Computed values

rutile-type MnF2 / PBE+U / highest zone-center phonon frequency with LO-TO splitting: 456 cm-1
ureyite (NaCrSi2O6) / PBE+D3 / elastic constant C33: 272 GPa / elastic constant C44: 66.7 GPa / elastic constant C66: 95.7 GPa
In(OH)3 (R-3) / PBE+D3 / cell parameter a: 11.343 Å / cell parameter along the c axis: 6.878 Å
Fe2SiO4 olivine / HSE06 hybrid DFT / computed electronic band gap: 3.14 eV